First-principles data

[r2SCAN+U] zircon-type erbium orthovanadate, temperature: 300: κph ∥ c (300 K, BTE, r2SCAN with Hubbard U) = 8.84 W/(m K)
[r2SCAN+U] gallium vanadate (GaVO4) (space group Cmcm), temperature: 300: κph ∥ c (300 K, BTE, r2SCAN with Hubbard U) = 11.04 W/(m K)
[r2SCAN+U] MgZnNi3O8 (space group R3m), temperature: 300: κph ∥ c (300 K, BTE, r2SCAN with Hubbard U) = 16.66 W/(m K)
[r2SCAN+U+rVV10] LiAlTiO4 (space group P4322), temperature: 300: κph ∥ c (300 K, BTE, r2SCAN with Hubbard U) = 9.18 W/(m K)
[r2SCAN+U] Sr4Cu2O7 (space group C2/m), temperature: 300: κph ∥ c (300 K, BTE, r2SCAN with Hubbard U) = 2.62 W/(m K)
[r2SCAN+U] Ba3SrMo4O16 (space group P-4), temperature: 300: κph ∥ c (300 K, BTE, r2SCAN with Hubbard U) = 1.71 W/(m K)
[r2SCAN+U] CaLa4Mo2O12 (space group C2/m), temperature: 300: κph ∥ c (300 K, BTE, r2SCAN with Hubbard U) = 4.43 W/(m K), r2SCAN+U isotope effect P = κ_pure/κ_nat − 1 on the lattice thermal conductivity at 300 K = 0.36 %
[r2SCAN+U] lithium tungstate (Li2WO4) (space group Fd-3m), temperature: 300: κph ∥ c (300 K, BTE, r2SCAN with Hubbard U) = 1.93 W/(m K)
[r2SCAN+U] Bi2NiO6 (space group P312), temperature: 300, grain: 20: κph ∥ c (300 K, BTE, r2SCAN with Hubbard U) = 4.96 W/(m K)
[r2SCAN+U] ZnCo2O4 (space group Fd-3m), temperature: 300: κph ∥ c (300 K, BTE, r2SCAN with Hubbard U) = 61.52 W/(m K)
[r2SCAN+U] tetragonal strontium titanate (space group I4/mcm), temperature: 300: κph ∥ c (300 K, BTE, r2SCAN with Hubbard U) = 6.11 W/(m K) [experimental value: SrTiO3 (cubic, Pm-3m): thermal conductivity = 11.2 W/(m K) (single crystal, 300 K)]